Simulation summary

[PBE0] cubic BN, biaxial ε∥ = -2%, (001) plane: calculated Eg = 6.39 eV; vs lab value: unstrained BN (zincblende, F-43m): band gap 6.4 eV (300 K, indirect)
[HSE06@PBE] wurtzite ZnSe (P63mc), +2% biaxial strain in the (0001) plane: calculated Eg = 2.28 eV; vs lab value: unstrained ZnSe (wurtzite, P63mc): band gap 2.8 eV (0 K, direct)
[r2SCAN] cobalt nickel silicide CoNiSi4 (R-3m, #166), under uniaxial strain of -0.75% in the [11-20] direction: calculated Eg = 0.00 eV
[HSE06@PBE] Ge3Si3N8 (Pm, #6): calculated Eg = 4.42 eV
[B3LYP] SiO2 (Fd-3m, #227), under uniaxial strain of +1.2% in the [001] direction: calculated Eg = 7.32 eV; vs lab value: unstrained SiO2 (phase not stated): band gap 9.0 eV (indirect)
[HSE06@PBE] Si2GeN4 (P2_1/m, #11), under uniaxial strain of -2% in the [100] direction: calculated Eg = 5.32 eV
[LDA] potassium lithium tantalum oxide KLiTa2O6 (R3, #146): calculated Eg = 2.82 eV
[r2SCANh] cuprite Cu2O: calculated Eg = 1.56 eV; vs lab value: band gap 2.1 eV (direct)